compound & symmetry & case & theory & remark & result \\
\hline
TiO2 in the rutile structure & - & (111) film at 25% of the full misfit strain on MoO2, space group C2/c & r2SCAN+rVV10 & not checked against measurements & mean bond length of Ti 1.955 Å; shortest bond of Ti 1.883 Å; effective coordination number of Ti 5.9; largest displacement of Ti from its ideal site 0.11 Å; largest displacement of O from its ideal site 0.00 Å \\
Al1 N1 & P63mc & wurtzite-type, uniaxial deformation normal to (11-20) without Poisson relaxation & r2SCAN meta-GGA & past the first instability in r2SCAN & true tensile stress (at 24% tensile strain) 51.0 GPa; true tensile stress (at 27% tensile strain) 51.7 GPa; true tensile stress (at 30% tensile strain) 51.5 GPa; true tensile stress (at 33% tensile strain) 50.7 GPa; true tensile stress (at 36% tensile strain) 49.3 GPa \\
zinc-blende GaSb & F-43m & tellurium dopant on an antimony site & r2SCAN+rVV10 with HSE06 band edges & this method missed its lab check & highest stable charge 1 e; lowest stable charge 0.00 e \\
Si0.5Ge0.5(100)-(2×1), with one H on each dimer atom & - & etch step (*Ge)SiH3 → *GeH + SiH2(g) (SiH2 leaving; once the site has reacted with 2 H2), at the Si that starts bonded to H at 1.48, H at 1.48, H at 1.49 and Ge at 2.39 Å, whose 1.48 Å bond breaks, whose 2.39 Å bond breaks, 1.22 nm² cell & HSE06-D3(BJ)//r2SCAN+rVV10 with a CCSD(T) cluster correction & r2SCAN+rVV10 missed its lab check on desorption; may include the relief of strain in an etched pit; one random arrangement of the alloy & reaction energy (to the separated products) 2.80 eV \\
amorphous Al2O3 surface with 7.2 fluorine atoms per square nanometer & - & etch step *AlF2 + HCl(g) → *AlF2-Cl + H (on 1 O) (HCl splitting its H-Cl bond), starting site geometry: one Al bound to F (1.65 Å), F (1.72 Å), O (1.79 Å) and O (1.82 Å), cell area: 1.11 nm² & RPBE//r2SCAN+rVV10 & not checked against measurements; one patch of a glass that a learned potential made; one site of one small amorphous model; the surface is metastable, as it has a lower form & activation barrier (from the adsorbed state) 1.08 eV; transition-state energy (relative to the separated reactants) 0.81 eV; reverse barrier 0.26 eV \\
isolated slab with 5 metal-atom layers built from bulk ferroelectric Pca21 Hf0.5Zr0.5O2 in the (111) orientation & - & polar axis: c, ordering: alternate Hf/Zr planes, surface substitution: O → 2 F, count on each face: 2 per 45 Å² cell & r2SCAN+rVV10 & not checked against measurements & energy of the crystal that it was cut from relative to the bulk monoclinic (P21/c) phase 38.7 meV per cation; vacuum level at the polarization's positive face minus that at its negative face -3.16 eV; change in ionisation energy from the bare film (from the bulk band edge, mean of both faces) 0.85 eV \\
O_i in a-In-Ga-Zn-O (In:Ga:Zn = 2:1:3) & - & - & DD-PBE0 & a learned potential made the glass; not checked against measurements, and a related check on crystals missed & standard deviation over sites of the transition level (0/-2) 0.29 eV; standard deviation over sites of the transition level above valence band (0/-2) 0.26 eV \\
H atom in an interstitial position near the boundary between monoclinic HfO2(001) and amorphous SiO2 & - & in monoclinic HfO2, 5.6 Å from interface 2, bonded to 1 O in the +1 charge state and to 3 Hf in the -1 charge state & HSE06 hybrid DFT & one site in one model; its depth differs with its charge; this method missed its lab check & transition level above valence band of monoclinic HfO2 (+1/-1) 3.95 eV; transition level below conduction band of monoclinic HfO2 (+1/-1) 1.73 eV; transition level above valence band of amorphous SiO2 (+1/-1) 4.55 eV; transition level below conduction band of amorphous SiO2 (+1/-1) 2.92 eV \\